Computed values

r2SCAN+U run on AgPS (Pnma) finished: calculated band gap = 0.4 eV
DFT (r2SCAN) run on Sr2RuTaO6 (C2/m), (31-1) surface finished: surface energy = 1.4 J/m2
DFT (r2SCAN) run on TbRbTe2 (R-3m) finished: formation energy = -1.7 eV/atom
PBEsol+DMFT at 600 K with no U on the anions, paramagnetic, at long wavelengths run on pyroxene CoSrGe2O6 finished: long-wave refractive index by DMFT = 1.95
DFT (r2SCAN) run on hexagonal GaP finished: lattice thermal conductivity along a at 300 K by the Boltzmann equation in r2SCAN = 110.96 W/(m K), lattice thermal conductivity along b at 300 K by the Boltzmann equation in r2SCAN = 110.96 W/(m K), lattice thermal conductivity along c at 300 K by the Boltzmann equation in r2SCAN = 103.23 W/(m K), free path beyond which half of the heat is carried at 300 K by the Boltzmann equation in r2SCAN = 1086.9 nm, mean lattice thermal conductivity with one isotope of each element at 300 K by the Boltzmann equation in r2SCAN = 119.41 W/(m K), share of the heat-carrying phonons' scattering that is by four-phonon collisions at 300 K by the Boltzmann equation in r2SCAN = 19.1 % [measured: GaP (F-43m): thermal conductivity 0.8 W/(cm K)]
Boltzmann equation in r2SCAN run on BaTlIO6 (P312) finished: share of the lattice thermal conductivity that is tunnelling between modes at 300 K by the Boltzmann equation in r2SCAN = 7.39 %, ratio of the best direction's lattice thermal conductivity to the worst's at 300 K by the Boltzmann equation in r2SCAN = 1.27, lattice thermal conductivity in its worst direction at 300 K by the Boltzmann equation in r2SCAN = 1.83 W/(m K), mean width of the phonons, as a share of their frequency, at 300 K by the Boltzmann equation in r2SCAN = 2.82 %, mean lattice thermal conductivity in r2SCAN at 300 K = 2.16 W/(m K)
r2SCAN+rVV10, for the best-conducting or the mean polarisation run on Sr5In2Bi6 (Pbam) (remark: above a zero of ε1 at 0.45 eV that is too damped to count) finished: energy of the lowest plasmon for the best-conducting or the mean polarisation = 11.21 eV
r2SCAN+rVV10 run on In4As3Te (I-42m) finished: shear modulus = 9 GPa, Young's modulus = 26 GPa
Boltzmann equation in r2SCAN+rVV10 run on Be4CdTe5 (I-4), temperature: 300 finished: mean lattice thermal conductivity at 300 K by the Boltzmann equation in r2SCAN = 11.82 W/(m K), lattice thermal conductivity in r2SCAN with dispersion forces at 300 K in the worst direction = 11.45 W/(m K), ratio of the lattice thermal conductivity in r2SCAN with dispersion forces at 300 K in the best direction to that in the worst = 1.05, mean width of the phonons, as a share of their frequency, in r2SCAN with dispersion forces at 300 K = 0.6 %, share of the lattice thermal conductivity that is tunnelling between modes at 300 K by the Boltzmann equation in r2SCAN = 0.70 %
Boltzmann equation in r2SCAN+D4 run on ZrS3 (P2_1/m) finished: share of the lattice thermal conductivity that is tunnelling between modes at 300 K by the Boltzmann equation in r2SCAN = 1.00 %, mean lattice thermal conductivity at 300 K by the Boltzmann equation in r2SCAN = 12.07 W/(m K), mean width of the phonons, as a share of their frequency, in r2SCAN with dispersion forces at 300 K = 1.1 %, lattice thermal conductivity in its worst direction at 300 K by the Boltzmann equation in r2SCAN = 1.45 W/(m K), ratio of the lattice thermal conductivity in r2SCAN with dispersion forces at 300 K in the best direction to that in the worst = 16.11
a thermal average over PBEsol's bands (fitted to HSE06's) run on perovskite GaDyO3 finished: electrons' conductivity mass on HSE06's bands = 0.433 mₑ
Boltzmann equation in r2SCAN+rVV10 run on ScTe5 (P-1), temperature: 300 (remark: relaxed again to a b axis 9% shorter than its try's) finished: mean lattice thermal conductivity at 300 K by the Boltzmann equation in r2SCAN = 0.74 W/(m K), lattice thermal conductivity in r2SCAN at 300 K in the worst direction = 0.51 W/(m K), ratio of the lattice thermal conductivity in r2SCAN at 300 K in the best direction to that in the worst = 2.08, mean width of the phonons, as a share of their frequency, in r2SCAN at 300 K = 4.0 %, share of the lattice thermal conductivity that is tunnelling between modes at 300 K by the Boltzmann equation in r2SCAN = 16.37 %
DFT (r2SCAN) run on Y2Si3O3N4 (P-421m) finished: formation energy = -2.3 eV/atom
DFT (r2SCAN) run on Bi4Cd3Ba2 (Cmce) finished: volume = 32 Å³/atom
DFT (r2SCAN) run on Y6Ir2O (P21/c) finished: formation energy = -1.2 eV/atom
an independent-particle absorption spectrum (r2SCAN, shifted to HSE06's gap) run on GaK3F6 (Fm-3m) finished: calculated height of the onset of absorption above the band gap = 0.44 eV, birefringence at 589 nm = 0.000, refractive index at 589 nm = 1.40
r2SCAN+rVV10 run on Mg2Ga2Te5 (P-3m1) finished: volume = 30 Å³/atom
r2SCAN, for the best-conducting or the mean polarisation run on CdSbP (R3m) finished: energy of the lowest plasmon for the best-conducting or the mean polarisation = 14.36 eV
r2SCAN+rVV10 run on AlInSeS2 (P6_1) finished: density = 3.91 g/cm³, energy above competing phases = 21 meV/atom, cohesive energy = 4.01 eV/atom
hybrid DFT (HSE06) run on Al2SrSiO3N2 (P2_12_12_1) finished: calculated band gap = 5.3 eV
Boltzmann equation in PET-MAD, on a structure that the potential relaxed and DFT didn't run on ZnMg3Te4 (P-43m), temperature: 300, grain: 20 finished: mean lattice thermal conductivity at 300 K by the Boltzmann equation in a learned potential = 12.60 W/(m K), lattice thermal conductivity in its best direction at 300 K by the Boltzmann equation in a learned potential = 12.60 W/(m K), lattice thermal conductivity in its worst direction at 300 K by the Boltzmann equation in a learned potential = 12.60 W/(m K), ratio of the best direction's lattice thermal conductivity to the worst's at 300 K by the Boltzmann equation in a learned potential = 1.00, mean lattice thermal conductivity with one isotope of each element at 300 K by the Boltzmann equation in a learned potential = 13.14 W/(m K), mean width of the phonons, as a share of their frequency, at 300 K by the Boltzmann equation in a learned potential = 0.90 %
r2SCAN+rVV10 run on SnSb2Te3 (P3m1) finished: shear modulus = 24 GPa, Young's modulus = 60 GPa
DFT (r2SCAN) run on Li3Mg4Ni (P4/mmm), (101) surface finished: work function = 3.0 eV
hybrid DFT (HSE06) run on Mg3V2O8 (Cmce) finished: lattice thermal conductivity in its best direction at 300 K by the Boltzmann equation in HSE06 = 8.69 W/(m K)